DFT results

## CrMn2Ni (P4/mmm), +0.75% uniaxial strain along [100]
LAK results
density of states within about 0.2 eV of the Fermi level: 1.134 states/eV per atom
mean Fermi velocity: 2.043 10⁵ m/s
spin polarisation near the Fermi level: 5.63 %
largest spin moment on one atom: 3.611 μB

## cubic Ti2MoCu (Fm-3m)
PBEsol results
elastic constant C44: 78.49 GPa
Drude plasma energy (mean over directions): 4.655 eV
resistivity times mean free path, ρλ (mean over directions): 9.014 10⁻¹⁶ Ω m²
Poisson's ratio (Hill average): 0.326
longitudinal speed of sound in a polycrystal: 5.965 km/s
transverse speed of sound in a polycrystal: 3.030 km/s

## trigonal CsTl2I3 (P-3m1)
HSE06 results
lowest optical phonon at the zone centre (negative if imaginary): 24.49 cm⁻¹

## hexagonal MoRu7 (P-6m2)
BEEF-vdW results
density of states within about 0.2 eV of the Fermi level: 0.950 states/eV per atom

## monoclinic CsPdBr3 (C2/m)
r2SCAN results
theoretical smallest direct gap: 1.484 eV

## monoclinic K4H2ClBr (P2/m), (001) in-plane biaxial strain of +3%, no out-of-plane cell relaxation
PBEsol+D3 results
energy relative to the unstrained cell: 4.636 meV/atom
mean in-plane stress, positive in tension: 0.853 GPa

## Au3BiS4 (I-42m)
mBEEF results
remark: doubtful: it includes the strain energy of another functional's geometry
formation energy: 0.1 eV/atom

## trigonal ScGe2GaSe5 (P3m1)
rVV10 results
density of states within about 0.2 eV of the Fermi level: 0.381 states/eV per atom